Simulation summary

[PBE0-D3(BJ) on a saddle from the learned potential OrbMol-v2] metathesis reaction PtH(CH3)(CO)2 + SiH4 → PtH2(CO)2 + SiH3CH3 in the gas phase (remark: not checked against measurements; DFT didn't confirm this saddle): saddle-point electronic energy relative to the reactant asymptote on the singlet PES (step 2 of 2) = 111.2 kJ mol⁻¹
[r²SCAN-D4 on a saddle from the learned potential OrbMol-v2] gas-phase oxidative addition of HBr to NiCl2 to form NiHBrCl2 (remark: not checked against measurements; DFT didn't confirm this saddle): E(TS) − E(separated reactants), triplet path = 180.1 kJ mol⁻¹
[r²SCAN-D4 on a saddle from the learned potential OrbMol-v2] metathesis reaction VOCl3 + Al(C2H5)3 → VO(C2H5)Cl2 + Al(C2H5)2Cl in the gas phase (remark: not checked against measurements; DFT didn't confirm this saddle): saddle-point electronic energy relative to the reactant asymptote on the singlet PES (step 2 of 2) = -49.3 kJ mol⁻¹
[PBE0-D3(BJ) on a saddle from the learned potential OrbMol-v2] gas-phase oxidative addition of CH4 to MoBr4 to form MoH(CH3)Br4 (remark: not checked against measurements; DFT didn't confirm this saddle): E(TS) − E(separated reactants), triplet path = 326.8 kJ mol⁻¹
[PBE0-D3(BJ) on a saddle from the learned potential OrbMol-v2] insertion Ta(CH3)3Cl2(g) + SiCl2(g) → Ta(SiCl2CH3)(CH3)2Cl2(g) (remark: not checked against measurements; DFT didn't confirm this saddle): saddle-point electronic energy on the singlet PES relative to the reactant asymptote = -19.6 kJ mol⁻¹
[PBE0-D3(BJ) on a saddle from the learned potential OrbMol-v2] gas-phase silyl group transfer between ReCl5 and SiH2Cl2 producing Re(SiHCl2)Cl4 and HCl (remark: not checked against measurements; DFT didn't confirm this saddle; strong spin-orbit coupling is left out): E(TS) − E(separated reactants), triplet path = 92.1 kJ mol⁻¹
[PBE0-D3(BJ) on a saddle from the learned potential OrbMol-v2] gas-phase ligand exchange Pt(CH3)3Cp + Zn(C2H5)2 → Pt(C2H5)(CH3)2Cp + Zn(C2H5)(CH3) (remark: not checked against measurements; DFT didn't confirm this saddle): saddle-point electronic energy relative to the reactant asymptote on the singlet PES (step 1 of 2) = 145.5 kJ mol⁻¹
[PW6B95-D3(BJ) on a saddle from the learned potential OrbMol-v2] the gas-phase oxidative addition MoBr4 + CH3CH2I → Mo(C2H5)Br4I (remark: not checked against measurements; DFT didn't confirm this saddle; backside and radical paths weren't searched): E(TS) − E(separated reactants), triplet path = 150.4 kJ mol⁻¹